monoclinic hafnium(IV) oxide (P21/c), Ti_Hf, charge -1, spin 1/2, about C1 symmetry, nucleus: Hf with 7 O at 2.05 to 2.26 Å, 3.4 Å from the atom with the most spin by HSE06 (remark: hardly checked against measurements for such a metal; the isotropic part lacks core polarization) -> principal ¹⁷⁷Hf hyperfine value (smallest in size) 7.35 MHz, principal ¹⁷⁷Hf hyperfine value (middle in size) 7.70 MHz, principal ¹⁷⁷Hf hyperfine value (largest in size) 8.09 MHz